DFT (PBEsol) predicts that MoGe (molybdenum germanide) (Cmcm, no. 63) (at the lattice parameters of MoSi) has a mean density of states in a window of roughly ±0.2 eV centred on E_F of 0.580 states/eV per atom, a mean magnitude of the group velocity on the Fermi surface of 3.596 10⁵ m/s, an orientationally averaged unscreened plasma frequency of 4.205 eV and an orientationally averaged ρλ figure of merit of 12.48 10⁻¹⁶ Ω m².

HISS gives CdMg3ZnS2Te3 (Cm) (-2.4% biaxial strain in the (001) plane, other dimensions held) a theoretical VBM–CBM gap of 2.61 eV.